First-principles data

| compound | space group | system | method | remark | result |
|---|---|---|---|---|---|
| Mn2Al3(110) | P4132 | terminated by half a layer of Al over Al | r2SCAN | - | electron work function 4.25 eV |
| Ca0.75Ba0.25MoO4 | I41/a | configurationally random alloy | HSE06 | - | calculated band gap including spin-orbit coupling 5.04 eV; calculated band-gap bowing 0.12 eV |
| CdZn3Te4 | P-43m | point defect V_Zn, in the growth limit that most favours this defect | r2SCAN+rVV10 with HSE06 band edges | further charges may be stable | energy of formation for net charge +2 with the electron chemical potential at the VBM 2.21 eV; energy of formation for net charge -1 with the electron chemical potential at the VBM 1.98 eV; energy of formation for net charge -2 with the electron chemical potential at the VBM 2.57 eV |
| 2H-MoSe2 | - | point defect Br_Se | HSE06 | - | zero-phonon transition energy for hole capture by the q = 0 defect 0.96 eV; Franck-Condon shift d_FC for capture of a hole by a center of charge 0 0.15 eV; mean energy of the phonons coupled to hole capture by a centre of charge 0 27 meV; lower-bound Huang-Rhys factor for capture of a hole by the defect with charge 0 5.5; classical barrier height E_b for nonradiative h⁺ capture at q = 0 1.15 eV; emission peak energy for radiative hole capture in charge state 0 0.82 eV |
| wolframite-type InNbO4 | - | point defect W_Nb | r2SCAN with HSE06 band edges | Its formation energy is below zero at every Fermi level, so either the crystal takes up this defect in bulk, or a competing phase that would limit it isn't listed | number of unpaired electrons in the +1 charge state 0.00; number of unpaired electrons in the 0 charge state 1; number of unpaired electrons in the -1 charge state 2; number of unpaired electrons in the -2 charge state 1 |
| wurtzite GaN | - | point defect Mo_i, in the growth limit that most favours this defect | r2SCAN with HSE06 band edges | further charges may be stable | formation energy for E_F in the middle of the band gap 7.66 eV |
| MnInF3(100) | P-1 | terminated by In over F, from the bulk band edges | HSE06 | - | conduction band minimum below the vacuum level 2.99 eV |
| Sb2S3 | C2/m | F on S's site, site 4i at 0.43 0 0.15 | r2SCAN+rVV10 with HSE06 band edges | further charges may be stable | zero-phonon transition energy for hole capture by the q = -1 defect 1.31 eV; Franck-Condon shift d_FC for capture of a hole by a center of charge -1 0.73 eV; mean energy of the phonons coupled to hole capture by a centre of charge -1 14 meV; lower-bound Huang-Rhys factor for capture of a hole by the defect with charge -1 50.8; classical barrier height E_b for nonradiative h⁺ capture at q = -1 0.12 eV; emission peak energy for radiative hole capture in charge state -1 0.58 eV |